Computed values

[r²SCAN+rVV10] clean Si(001)-2×1 at an in-plane strain of +1.5%, reaction SiH4(g) → SiH3* + H* (dissociative adsorption) at the two atoms of one dimer (bare Si and bare Si), in-plane supercell area 2.44 nm²: length of the new Si-Si bond in the product = 2.35 Å, length of the new H-Si bond in the product = 1.49 Å
[r²SCAN+rVV10] 4H-SiC(0001), with one H on each top Si atom, reaction Si-H* + Si2Cl6 → Si-Si(SiCl3)Cl2* + HCl (ligand exchange on a hydrogen-ended surface; SiCl3 = trichlorosilyl), 0.98 nm² cell (remark: on the hexagonally stacked one of this polytype's two terraces): length of the new Si-Si bond in the product = 2.52 Å
[r²SCAN+rVV10] H-passivated Si₀.₅Ge₀.₅(001)-2×1, except at the reaction site, pseudomorphic to Si with −2.0% in-plane strain, reaction Si2H6(g) → SiH3* + SiH3* (dissociative adsorption; SiH3 goes to the Si atom and SiH3 to the Ge atom) at the two atoms of one dimer (bare Si and bare Ge), in-plane supercell area 2.36 nm² (remark: one random arrangement of the alloy): length of the new Si-Si bond in the product = 2.34 Å, length of the new Si-Ge bond in the product = 2.37 Å